First-principles data

otherwise H-passivated Si(110) surface, reaction SiHCl3(g) → SiCl3* + H* (dissociative adsorption) at two bonded surface atoms (bare Si and bare Si), surface supercell of 1.25 nm² / rev-vdW-DF2//r2SCAN+rVV10 (remark: not checked against measurements) / energy of adsorption before reaction, with negative values for bound states: -0.38 eV / reaction energy ΔE, separated reactants → product: -2.10 eV
amorphous SiO2 with 4.1 OH per nm², etch step (*O)SiF3 + FNO(g) → *ONO + SiF4(g) (FNO breaking the last Si-O back bond; once the site has reacted with 2 HF), at the Si that starts bonded to F at 1.56, F at 1.57, F at 1.57 and O at 1.60 Å, whose 1.60 Å bond breaks, 1.45 nm² cell / rev-vdW-DF2//r2SCAN+rVV10 (remark: not checked against measurements; one patch of a glass that a learned potential made; one site of one small amorphous model; the surface is metastable, as it has a lower form) / energy change on adsorption of the intact reactant (negative if bound): -0.38 eV / overall reaction energy (isolated reactants to isolated products): 0.00 eV / reaction energy before product desorption (relative to isolated reactants): -0.08 eV / energy required to desorb the volatile reaction product: 0.08 eV